DFT results

HISS gives interstitial O in amorphous In-Zn oxide (In:Zn = 1:3) (at a site where it rests at charge 0 as a peroxide ion, with O bonded to Zn at 1.98 Å, In at 2.18 Å, and O bonded to Zn at 1.94 Å, Zn at 2.08 Å, In at 2.27 Å) (remark: a learned potential made the glass; not checked against measurements, and a related check on crystals missed; a single hole may be bound too weakly; one site in one model; includes a lasting rearrangement of the glass) an effective correlation energy U of -1.00 eV.